DFT results

SmCo4Cu (P-6m2), (10-11) surface; r2SCAN; surface energy σ: 1.8 J/m2
Co5B16 (Pmma), (201) surface, no spin; r2SCAN; surface energy σ: 2.4 J/m2
Mo3Ti3B4 (Amm2), (122)-oriented surface; r2SCAN; surface energy σ: 3.0 J/m2
ZrCa4N4 (P-1), (111)-oriented surface; r2SCAN; surface energy σ: 1.2 J/m2
ScPd2B (P6222), (11-20) surface; r2SCAN; surface energy σ: 1.8 J/m2
molybdenum monophosphide (P-6m2), (10-10)-oriented surface; r2SCAN; surface energy σ: 2.3 J/m2
ZnNbTi2 (I4/mmm), (101)-oriented surface; r2SCAN; surface energy σ: 2.1 J/m2
Ir3Y5 (P6_3/mcm), (10-10)-oriented surface; r2SCAN; surface energy σ: 1.2 J/m2